| Formula | Symmetry | System | Method | Remark | E_surf [J/m2] |
|---|---|---|---|---|---|
| In3GaN2As2 | Cm | (010) surface, 9.6 Å film | HISS | doubtful: it includes the strain energy of another functional's geometry | 0.6 |